Computed values

compound & symmetry & system & functional & result \\
\hline
TiWMn & I4mm & - & PBEsol+DMFT & largest persistent d-electron local moment in the paramagnet 0.051 Bohr magnetons; largest instantaneous d-electron local moment 1.846 Bohr magnetons; quasiparticle mass renormalization 1.156 \\
Fe2PtPdGe2 & P4mm & - & PBEsol+DMFT & largest persistent d-electron local moment in the paramagnet 1.674 Bohr magnetons; largest instantaneous d-electron local moment 2.226 Bohr magnetons; quasiparticle mass renormalization 3.798 \\
Mn4Al2InGa & P4/mmm & 1/1 SL & PBEsol+DMFT & largest persistent d-electron local moment in the paramagnet 2.565 Bohr magnetons; largest instantaneous d-electron local moment 2.967 Bohr magnetons \\
MnFe3PdNi & Pm & - & PBEsol+DMFT & largest persistent d-electron local moment in the paramagnet 2.269 Bohr magnetons; largest instantaneous d-electron local moment 2.916 Bohr magnetons \\